Simulation summary

HISS run on V_O defect in the interface region of a-SiO2 on a-InGaZnO4, interface model 2, mixed In/Zn coordination (1 In, 2 Zn), 1.2 Å inside a-InGaZnO4 from interface 1 (remark: one site in one model; one charge is only metastable; the glass itself may hold the carrier; the defect moves or rebonds away from this site; a nearby site is lower; not converged with the cell's size; a lower structure may be missing; the same calculation in HSE06 missed its lab check) finished: +2/+1 trap level above the valence band edge of amorphous InGaZnO4 = 4.40 eV
hybrid DFT (HSE06) run on V_O with added N near the a-Al2O3/a-InGaZnO4 interface, distance from interface 2 into the amorphous Al2O3: 0.4 Å (remark: one site in one model; a metastable level; this method missed its lab check) finished: 0/-1 trap level above the valence band edge of amorphous InGaZnO4 = 1.72 eV